First-principles data

* cubic GaAs in F$\bar{4}$3m, As-site Se at the As core of the 90° Lomer dislocation, Burgers vector 1/2⟨110⟩, line along ⟨110⟩, glide plane (001), core structure: 5/7 ring, one defect per 16.0 Å of line: HSE06 on r2SCAN geometries (remark: the same calculation in r2SCAN missed its lab check in Si; may be much too strong, as the cell's other dislocations add to the shear; includes the potential of a charged line, which depends on the cell; the crystal between the cell's cores is strongly sheared) defect–dislocation binding energy at E$_F$ = E$_V$ + 0.28 eV, positive for attraction 0.04 eV, defect–dislocation binding energy at E$_F$ = E$_V$ + 0.69 eV, positive for attraction 0.04 eV
* hexagonal SiC in P6$_3$mc, phosphorus on the carbon sublattice at the C core of a basal 90° Shockley partial, 4H polytype, Burgers vector 1/3⟨1-100⟩, line along ⟨11-20⟩, glide plane (0001), core structure: glide set, with the single-period reconstruction, one defect per 12.3 Å of line: HSE06 on r2SCAN geometries (remark: the same calculation in r2SCAN missed its lab check in Si; the clean core has a lower form, which was corrected for; the core shifts or is rebuilt, so it depends on the defects' spacing) defect–dislocation binding energy at E$_F$ = E$_V$ + 0.51 eV, positive for attraction 1.74 eV, defect–dislocation binding energy at E$_F$ = E$_V$ + 2.61 eV, positive for attraction 2.36 eV
* cubic Ge in Fd$\bar{3}$m, Pt_Ge at the 90° Shockley partial, Burgers vector 1/6⟨112⟩, line along ⟨110⟩, glide plane (111), core structure: glide set, with the single-period reconstruction, one defect per 16.1 Å of line: HSE06 on r2SCAN geometries (remark: the same calculation in r2SCAN missed its lab check in Si; the clean core has a lower form, which was corrected for; an electronic state is unsure) defect–dislocation binding energy at E$_F$ = E$_V$ + 0.04 eV, positive for attraction 1.33 eV, defect–dislocation binding energy at E$_F$ = E$_V$ + 0.61 eV, positive for attraction 1.41 eV
* cubic CdTe in F$\bar{4}$3m, Ag_i at the Te core of the interstitial Frank partial dislocation, 1/3⟨111⟩ partial dislocation, line along ⟨110⟩, fault in the (111) plane, core configuration of lowest energy found, periodic images of the defect 18.5 Å apart along the line: dielectric-dependent r2SCAN hybrid on r2SCAN geometries (remark: the same calculation in r2SCAN missed its lab check in Si; the clean core has a lower form, which was corrected for; includes the potential of a charged line, which depends on the cell) binding energy to the dislocation in charge state +1 (positive = attractive) 0.74 eV
* Si in Fd-3m, interstitial Zr at the Frank partial of interstitial type, Burgers vector 1/3⟨111⟩, line along ⟨110⟩, fault plane (111), core structure: 5/7 ring, with every atom fourfold, one defect per 15.4 Å of line: dielectric-dependent r2SCAN hybrid on r2SCAN geometries (remark: the same calculation in r2SCAN missed its lab check) E$_b$ to the dislocation (E$_b$ > 0 attractive), E$_F$ at midgap, q$_{core}$ = 0, q$_{bulk}$ = +1 1.74 eV
* InP in F-43m, Sb on P's site at the In core of the 90° Shockley partial, Burgers vector 1/6⟨112⟩, line along ⟨110⟩, glide plane (111), core structure: glide set, with the double-period reconstruction, one defect per 16.7 Å of line: r2SCAN (remark: this method missed its lab check in Si; the core shifts or is rebuilt, so it depends on the defects' spacing; includes the potential of a charged line, which depends on the cell) defect–dislocation binding energy at E$_F$ = E$_V$ + 0.54 eV, positive for attraction 0.80 eV, defect–dislocation binding energy at E$_F$ = E$_V$ + 1.03 eV, positive for attraction 0.55 eV
* AlN in P63mc, Sc on Al's site at the threading mixed (a+c) dislocation, Burgers vector 1/3⟨11-23⟩, line along [0001], glide plane (1-100), lowest core structure found, one defect per 10.0 Å of line: r2SCAN (remark: this method missed its lab check in Si; may not be converged with the cell's size) defect–dislocation binding energy at E$_F$ = E$_V$ + 0.9 eV, positive for attraction 1.49 eV, defect–dislocation binding energy at E$_F$ = E$_V$ + 3.58 eV, positive for attraction 2.09 eV
* cubic W in Im$\bar{3}$m, Ag substituting for W at a ⟨100⟩ edge dislocation, Burgers vector b = ⟨100⟩, ξ = ⟨011⟩, glide on (011), linear defect density of 1 per 8.9 Å: RPBE on PBEsol geometries (remark: the same calculation in r2SCAN missed its lab check) defect–dislocation binding energy, positive for attraction 1.68 eV
* cubic GaSb in F$\bar{4}$3m, Be_Ga at the Sb core of the 90° Shockley partial dislocation, Burgers vector 1/6⟨112⟩, line along ⟨110⟩, glide plane (111), core structure: glide set, with the double-period reconstruction, one defect per 17.3 Å of line: HSE06 on r2SCAN geometries (remark: the same calculation in r2SCAN missed its lab check in Si; includes the potential of a charged line, which depends on the cell; an electronic state is unsure) binding energy to the dislocation in charge state -1 (positive = attractive) 0.33 eV
* hexagonal GaN in P6$_3$mc, Co_Ga at an a-type edge threading dislocation, Burgers vector 1/3⟨11-20⟩, line along [0001], glide plane (1-100), core structure: 8 ring, one defect per 10.4 Å of line: r2SCAN (remark: this method missed its lab check in Si; the clean core has a lower form, which was corrected for) binding energy to the dislocation in charge state -1 (positive = attractive) 0.89 eV, binding energy to the dislocation in charge state 0 (positive = attractive) 1.09 eV
* cubic BAs in F$\bar{4}$3m, interstitial beryllium at the 30° Shockley partial with an boron core, Burgers vector 1/6⟨112⟩, line along ⟨110⟩, glide plane (111), core structure: glide set, with its core atoms paired along the line, one defect per 13.5 Å of line: r2SCAN (remark: this method missed its lab check in Si; the clean dislocation would itself be charged) E$_b$ to the dislocation (E$_b$ > 0 attractive), E$_F$ at midgap, q$_{core}$ = 0, q$_{bulk}$ = +2 2.77 eV
* cubic Ir in Fm$\bar{3}$m, substitutional Re on the Ir site at the 1/2⟨110⟩ 60° dislocation, b = 1/2⟨110⟩, ξ ∥ ⟨110⟩, (111) glide plane, defect repeated periodically every 8.1 Å along the line: r2SCAN on PBEsol geometries (remark: this method missed its lab check in other metals) defect–dislocation binding energy, positive for attraction 0.28 eV